First-principles data

* triclinic PdAs₂F₁₂ (P1̄), electron transport: r²SCAN with spin–orbit coupling (remark: The undoped crystal's own electrons and holes change the coefficient by 10 μV/K or more up to 10¹⁸ per cm³ at 600 K and up to 10¹⁹ at 900 K, and the second set's often at heavier doping and lower temperature too. Those values hang on the gap, and on giving electrons and holes the same relaxation time. r2SCAN usually makes a gap too narrow. HSE06 gives these bands a gap of 2.97 eV; The electrons are so heavy that they may hop rather than move in bands, which the calculation assumes) thermoelectric power at 300 K and a carrier density of 1e+18 cm⁻³ -762 μV K⁻¹, thermoelectric power at 300 K and a carrier density of 1e+19 cm⁻³ -564 μV K⁻¹, thermoelectric power at 300 K and a carrier density of 1e+20 cm⁻³ -365 μV K⁻¹, thermoelectric power at 300 K and a carrier density of 1e+21 cm⁻³ -163 μV K⁻¹
* Tm2S3 (R-3c), electrons: r²SCAN with spin–orbit coupling thermoelectric power at 300 K and a carrier density of 1e+18 cm⁻³ -682 μV K⁻¹, thermoelectric power at 300 K and a carrier density of 1e+19 cm⁻³ -484 μV K⁻¹, thermoelectric power at 300 K and a carrier density of 1e+20 cm⁻³ -288 μV K⁻¹, thermoelectric power at 300 K and a carrier density of 1e+21 cm⁻³ -107 μV K⁻¹